Simulation summary

Compound	System	Functional	Smallest Mo-Co spacing around the Mo solute [Å]	Smallest Mo-Si spacing around the Mo solute [Å]	Bader charge of solute Mo [e]	V_Voronoi of the Mo solute [Å3]
Mo on the Si site at the Σ11 (113)[1-10] symmetric tilt grain boundary in fluorite CoSi2	site of lowest segregation energy, one solute atom per 0.94 nm²	r²SCAN	2.32	2.57	0.76	14.3